DFT results

At the DFT-PBEsol level, Ti/Cu(111) (single adatom, 1.5% biaxial tensile strain) (remark: not checked against measurements) shows an adatom migration barrier for hopping in the most favourable direction of 0.021 eV.
According to DFT-PBEsol, a single W adatom on Ta(110) with 0.25 ML Co substituted into the top layer (remark: not checked against measurements; the adatom is metastable, as it's lower once it enters or rearranges the surface; it may sink or react before it hops; the added element's arrangement is assumed) has an adatom migration barrier for hopping in the most favourable direction of 2.209 eV and an exchange diffusion barrier with a surface atom of 0.093 eV.
At the r2SCAN+rVV10 level, a single W adatom on Ru(0001) under 1.5% of biaxial tension (remark: not checked against measurements) shows an adatom migration barrier for hopping in the most favourable direction of 0.631 eV.